ordered Sn0.375Si0.125Ge0.5 [No. 215], +2.4% (001) biaxial strain; optB88-vdW; D(E) averaged from about 0.2 eV below to about 0.2 eV above EF 0.027 states/eV per atom